First-principles data

compound, symmetry, system, theory, remark, result
RuAl intermetallic, No. 221, "suspended (111)-oriented film, 0.78 nm in thickness,, 9 atomic layers thick, Al-terminated top and bottom, current in the [1-21] direction at 300 K", PBEsol + non-self-consistent spin-orbit coupling on rescaled r²SCAN geometries, not checked against measurements, ballistic electrical conductance per unit transverse length 5.25 G₀/nm; conductance per unit cross-section in the ballistic limit 0.526 ×10¹⁵ S/m²; per-area ballistic conductance ratio (G/A)/(G/A)_bulk 0.392; ratio of electrical conductivity to that of the bulk for a common constant relaxation time 0.190
Os, P63/mmc, "free-standing 0.22 nm thick (0001) film, 1 atomic layer, 300 K, current along [11-20]", RPBE on rescaled r²SCAN geometries, not checked against measurements; the relaxation wasn't fully converged; functionals differ widely on its moments, ballistic electrical conductance per unit transverse length 10.6 G₀/nm; conductance per unit cross-section in the ballistic limit 3.79 ×10¹⁵ S/m²; per-area ballistic conductance ratio (G/A)/(G/A)_bulk 3.24; ratio of electrical conductivity to that of the bulk for a common constant relaxation time 3.62; majority-spin fraction of the ballistic conductance 46 %
Rh, No. 225, "suspended (111)-oriented film, 0.66 nm in thickness,, thickness: 3 atomic layers, top-side adsorbate: ordered H at 8 atoms/nm², temperature: 300 K, transport direction: [10-1]", PBEsol on rescaled r²SCAN geometries, not checked against measurements; functionals differ widely on its moments, ballistic electrical conductance per unit transverse length 15.4 G₀/nm; conductance per unit cross-section in the ballistic limit 1.82 ×10¹⁵ S/m²; per-area ballistic conductance ratio (G/A)/(G/A)_bulk 0.783; ratio of electrical conductivity to that of the bulk for a common constant relaxation time 0.484; ballistic conductance relative to the clean film along the same crystal direction 0.861
CoAl intermetallic, No. 221, "suspended (110)-oriented film, 0.8 nm in thickness,, thickness: 4 atomic layers, top-side adsorbate: ordered F at 8.9 atoms/nm², temperature: 300 K, transport direction: [001]", RPBE on rescaled PBEsol geometries, not checked against measurements, ballistic conductance per unit width at E − EF = -0.2 eV 10.5 G₀/nm; ballistic conductance per unit width at E − EF = -0.1 eV 9.97 G₀/nm; ballistic conductance per unit width at E − EF = +0.1 eV 7.51 G₀/nm; ballistic conductance per unit width at E − EF = +0.2 eV 6.35 G₀/nm
NiSi2 (nickel silicide), No. 225, "suspended (111)-oriented film, 1.24 nm in thickness,, 12 atomic layers, Si termination top and bottom, bulk-truncated d12(Si–Ni) = 0.78 Å, ordered H adatoms (8 nm⁻²) on the top face only, 300 K, I ∥ [1-21]", PBEsol on rescaled r²SCAN geometries, not checked against measurements, ballistic conductance per unit width at E − EF = -0.2 eV 8.05 G₀/nm; ballistic conductance per unit width at E − EF = -0.1 eV 7.80 G₀/nm; ballistic conductance per unit width at E − EF = +0.1 eV 8.86 G₀/nm; ballistic conductance per unit width at E − EF = +0.2 eV 8.89 G₀/nm
Ta, No. 229, "suspended (100)-oriented film, 2.98 nm in thickness,, [011] transport, 18 ML slab, 300 K", PBEsol on rescaled r²SCAN geometries, not checked against measurements, ballistic electrical conductance per unit transverse length 49.7 G₀/nm; conductance per unit cross-section in the ballistic limit 1.30 ×10¹⁵ S/m²; per-area ballistic conductance ratio (G/A)/(G/A)_bulk 0.728; ratio of electrical conductivity to that of the bulk for a common constant relaxation time 0.646
IrAl intermetallic, No. 221, "suspended (100)-oriented film, 3.14 nm in thickness,, 21 atomic layers thick, Al-terminated top and bottom, current in the [010] direction at 300 K", PBEsol on rescaled r²SCAN geometries, not checked against measurements, ballistic conductance per unit width at E − EF = -0.2 eV 13.4 G₀/nm; ballistic conductance per unit width at E − EF = -0.1 eV 14.6 G₀/nm; ballistic conductance per unit width at E − EF = +0.1 eV 18.8 G₀/nm; ballistic conductance per unit width at E − EF = +0.2 eV 22.5 G₀/nm
Al3Sc, Pm-3m, "free-standing 0.61 nm thick (100) film, 3 atomic layers, both faces Al-terminated, with 6 N atoms/nm² adsorbed in an ordered layer on the top face, 300 K, current along [010]", PBEsol on rescaled r²SCAN geometries, not checked against measurements, ballistic electrical conductance per unit transverse length 2.86 G₀/nm; conductance per unit cross-section in the ballistic limit 0.363 ×10¹⁵ S/m²; per-area ballistic conductance ratio (G/A)/(G/A)_bulk 0.621; ratio of electrical conductivity to that of the bulk for a common constant relaxation time 0.360; ballistic conductance relative to the clean film along the same crystal direction 0.505